Calculated properties

[EAM (force field)] MoW [Imma], -2.4% uniaxial strain along [010]: cell volume per atom = 15.7 Å³ per atom
[DFT (LDA)] GeSb2Te4 [R-3m], -2.25% uniaxial strain along [1-100]: cell volume per atom = 28.6 Å³ per atom